Calculated properties

[DFT (LDA)] tetragonal zirconium trialuminide: electronic density of states near the Fermi level (within about 0.4 eV) = 0.271 states/eV per atom
[SevenNet-0 (machine-learned potential)] ZrCuSi2 (space group P4/nmm), Ge substituting for Si (8-fold site), 1 in 16: ΔE_sub = 0.0 eV
[DFT-PBEsol] NbMo (space group Cmmm, orthorhombic), (100)-oriented surface, thickness t = 12.9 Å (remark: doubtful: it includes the strain energy of another functional's geometry): specific surface energy = 3.3 J/m2
[r2SCAN+D4] paraelectric caesium dihydrogen phosphate: E_f = -2.0 eV per atom; vs measured: formation enthalpy -374 kcal/mol (298 K)
[PBE+D3(BJ)] Hf2SSe2Te (space group P3m1), neutral Se-on-Te antisite, 24-atom cell, from the pure elements: formation energy E_f = -0.8 eV
[DFT-PBEsol] Al6P4SbAs (space group Cm): length of lattice vector a = 6.876 angstrom, lattice parameter b = 11.91 angstrom, unit cell dimension c = 6.876 angstrom, theoretical density = 3.017 g/cc, average nearest-neighbor distance = 2.397 angstrom, conventional-cell β = 109.4 deg
[PET-MAD-S 1.6 (machine-learned potential)] In2Al5AsP6 (space group Cm, monoclinic): K_0 = 73 GPa
[PBEsol0] tungsten(IV) selenide (WSe2) (space group P63/mmc, hexagonal), neutral W monovacancy (V_{W}), (0001)-oriented, in-plane biaxial strain of -1.2%, supercell size 24 atoms: net spin magnetisation per cell = 0.014 μB, max. atomic spin moment m_s = 0.007 μB
[DFT-PBE] MoPBr, two-dimensional structure: length of lattice vector a = 3.261 angstrom, average nearest-neighbor distance = 2.518 angstrom, thickness between the outermost atoms = 3.418 angstrom, average distance d_avg from Mo to the 6 nearest atoms = 2.544 angstrom
[DFT (LDA)] ordered K0.5Na0.5I (space group R-3m, rhombohedral), (11-20)-oriented surface, thickness t = 9.4 Å: electron affinity χ = 1.8 eV
[RPBE] InGaTe2 (space group R-3m), (11-20) surface, 4.2 Å film: E_vac − E_VBM = 5.1 eV
[DFT-PBEsol] Cu3Au-type TiPt3, (111)-oriented surface, thickness t = 4.5 Å: electronic density of states near the Fermi level (within about 0.2 eV) = 1.139 states/eV per atom